Calculated properties

Co4Ge3As (P-1) by DFT (r2SCAN) -> largest atomic magnetic moment 0.96 Bohr magnetons, μ_0M_s 0.00 T, absolute DOS spin polarization at E_F 0.00 %, energy of the lowest non-ferromagnetic order relative to the ferromagnetic state -32 meV per magnetic atom
OsSbO4 (C2/c) by DFT (r2SCAN) -> largest atomic magnetic moment 0.96 Bohr magnetons, μ_0M_s 0.00 T, energy of the lowest non-ferromagnetic order relative to the ferromagnetic state -116 meV per magnetic atom
vanadium dioxide(B) by DFT (r2SCAN) -> ρ_calc 4.07 g/cm³, energy above the convex hull of competing phases -12 meV atom⁻¹, crystal binding energy relative to isolated atoms 6.09 eV per atom, DOS(E_F) 0.30 per eV per atom [experiment: density = 4.05 g/cm³ (VO2(B)); VO2 (P21/c): cohesive energy = 5.96 eV per atom (heats of formation)]
vanadium dioxyfluoride(10-1) surface (C2/c) by r2SCAN+U+rVV10 -> ionization energy 8.84 eV
SrFeN2 (P-1) by r2SCAN+rVV10 -> average volume per atom 14.1 Å3/atom
SrGaPO (R3m) by r2SCAN+rVV10 -> average volume per atom 19.7 Å3/atom
CaSn2Te3 (Cmmm), neutral Ca vacancy by DFT (r2SCAN) -> change in net spin moment caused by a single vacancy 0.00 Bohr magnetons
WZnB (Cmcm) by DFT (r2SCAN) -> rigidity modulus 95 GPa, Young modulus 246 GPa
Cd3Te2Se (Cc) by r2SCAN+rVV10 -> average volume per atom 32.4 Å3/atom
Cs4Zn3As2S2(100) surface (C2/m) by r2SCAN+rVV10 -> electron affinity at the semilocal level -0.03 eV, ionization potential (semilocal DFT) 1.79 eV
PbY2F8 (C2/m) by r2SCAN+rVV10 -> average volume per atom 13.2 Å3/atom
LaYB2O6 (P-1), (100) surface, another cut by DFT (r2SCAN) -> E_surf 1.05 J/m2